{"compound": "TlPbPmBr6", "space_group": "P-31c", "method": "r2SCAN+rVV10", "average electron effective mass [m_e]": 2.60}
{"compound": "GeSe4Ti", "space_group": "#36", "method": "r2SCAN+rVV10", "average electron effective mass [m_e]": 0.82}
{"compound": "TlSrMnBr5", "space_group": "C2/c", "method": "r2SCAN+U+rVV10", "average electron effective mass [m_e]": 1.70}
{"compound": "B2Cu2O6Sr", "space_group": "#140", "method": "r2SCAN meta-GGA", "average electron effective mass [m_e]": 2.30}
{"compound": "CeK2Na2S4", "space_group": "#12", "method": "r2SCAN+rVV10", "average electron effective mass [m_e]": 34.00}
{"compound": "NaTlSnBr6", "space_group": "P-31c", "method": "r2SCAN+rVV10", "average electron effective mass [m_e]": 1.80}
{"compound": "I10NiY6", "space_group": "#2", "method": "r2SCAN+rVV10", "average electron effective mass [m_e]": 0.77}
{"compound": "C6H6FN", "space_group": "#29", "method": "r2SCAN+rVV10", "average electron effective mass [m_e]": 1.50}
{"compound": "PbCdCoO4", "space_group": "Imma", "method": "r2SCAN+U", "average electron effective mass [m_e]": 0.28}
{"compound": "Rb2CaYbBi2", "space_group": "P-4m2", "method": "r2SCAN+rVV10", "average electron effective mass [m_e]": 0.42}
{"compound": "C12H15N5O3", "space_group": "#2", "method": "r2SCAN+rVV10", "average electron effective mass [m_e]": 6.10}
{"compound": "Rb2CrI2Cl2", "space_group": "Cmce", "method": "r2SCAN+U+rVV10", "average electron effective mass [m_e]": 3.10}